Computed values

crystal & system & functional & remark & result \\
\hline
a-InGaZnO$_{4}$ (cooling rate 270 K/ps) & O atom (bonded to 3 In and 1 Zn; to 3 In and 2 Zn without the defect; 3.16 Å from the defect) at an O vacancy (charge 0; the missing O was bonded to 2 In and 2 Zn; nearest metals In at 1.4 Å, Zn at 2.0 Å, Zn at 2.0 Å, Zn at 3.3 Å and Ga at 3.3 Å) & HSE06 on r2SCAN geometries & such values missed their lab check; a learned potential made the glass; the structure isn't a minimum in HSE06; includes a lasting rearrangement of the glass & ¹⁷O quadrupole coupling constant (C_Q) -1.96 MHz \\
a-In–Ga–Zn–O with cation ratio In:Ga:Zn = 2:1:1 & O atom (bonded to 2 In and 2 Zn; to 3 In and 1 Zn without the defect; 3.01 Å from the defect) at an O vacancy holding two H (charge 0; as two H on metals; the missing O was bonded to 3 In and 1 Zn; nearest metals In at 2.0 Å, In at 2.2 Å, In at 2.3 Å, Zn at 3.1 Å and Ga at 3.6 Å) & LAK on r2SCAN geometries & such values missed their lab check; a learned potential made the glass & ¹⁷O quadrupole coupling constant (C_Q) -2.57 MHz \\
a-In–Ga–Zn–O with cation ratio In:Ga:Zn = 1:1:2 & O atom (bonded to 2 In and 2 Zn; 3.36 Å from the defect) at an O vacancy holding one H (charge -1; as H on metal; the missing O was bonded to 1 Ga and 2 Zn; nearest metals Ga at 1.8 Å, Zn at 2.0 Å, Zn at 2.6 Å, Zn at 3.2 Å and Zn at 3.7 Å) & r2SCAN & such values missed their lab check; a learned potential made the glass; it may ionize in a larger cell; metals trap two of the electrons, and in HSE06 such forms are almost never as stable as charge +1; includes a lasting rearrangement of the glass & ¹⁷O quadrupole coupling constant (C_Q) 2.46 MHz; asymmetry η$_{Q}$ of the quadrupole coupling tensor 0.11 \\
amorphous In-Ga-Zn oxide (In:Ga:Zn = 4:2:3) & O atom (bonded to 2 In and 1 Ga at 1.79 to 2.19 Å), defect-free, quenched sample 6 & HSE06 on r2SCAN geometries & such values missed their lab check; a learned potential made the glass & ¹⁷O quadrupole coupling constant (C_Q) -4.51 MHz \\
indium zinc oxide (amorphous, 1 In per 1 Zn) & O atom (bonded to 4 In at 2.09 to 2.26 Å), defect-free, melt-quenched sample 4 & r2SCAN with semicore states & such values missed their lab check; a learned potential made the glass & ¹⁷O quadrupole coupling constant (C_Q) -3.10 MHz \\
a-In–Ga–Zn–O with cation ratio In:Ga:Zn = 1:3:2 & O atom (bonded to 1 In and 2 Ga; 4.00 Å from the defect) at interstitial H (charge -1; as H on metal; nearest metals In at 1.7 Å, Zn at 1.9 Å, Ga at 2.3 Å, Ga at 2.9 Å and In at 3.3 Å) & LAK on r2SCAN geometries & such values missed their lab check; a learned potential made the glass; usually not the lowest form at this charge & ¹⁷O quadrupole coupling constant (C_Q) 4.55 MHz \\
a-In–Ga–Zn–O with cation ratio In:Ga:Zn = 3:1:2 & O atom (bonded to 1 In, 1 Ga and 1 Zn; 3.42 Å from the defect) at an O vacancy holding two H (charge +2; as one H on metal and a hydroxyl; the missing O was bonded to 2 In and 1 Ga; nearest metals In at 2.1 Å, In at 2.4 Å, Ga at 2.4 Å, Ga at 3.2 Å and Zn at 3.5 Å) & r2SCAN & such values missed their lab check; a learned potential made the glass; the sign means little, as η is near 1 & ¹⁷O quadrupole coupling constant (C_Q) 3.44 MHz; asymmetry η$_{Q}$ of the quadrupole coupling tensor 0.96 \\
a-In–Ga–Zn–O with cation ratio In:Ga:Zn = 2:2:1 & O atom (bonded to 1 In, 1 Ga and 1 Zn; 2.99 Å from the defect) at interstitial H (charge -1; as a hydroxyl; nearest metals Ga at 2.3 Å, In at 2.5 Å, In at 2.7 Å, In at 2.9 Å and Zn at 3.2 Å) & r2SCAN & such values missed their lab check; a learned potential made the glass; metals trap two of the electrons, and in HSE06 such forms are almost never as stable as charge +1 & ¹⁷O quadrupole coupling constant (C_Q) 3.96 MHz; asymmetry η$_{Q}$ of the quadrupole coupling tensor 0.49 \\